monoclinic (P21/c) HfO2 with Ba on 6.25% of the cation sites and compensating vacancies on 3.12% of the O sites, stress-free, one quasi-random Hf30Ba2O62 cell by r²SCAN+rVV10 (remark: not checked against measurements) → computed band gap E$_{g}$ (counting any defect levels) 4.12 eV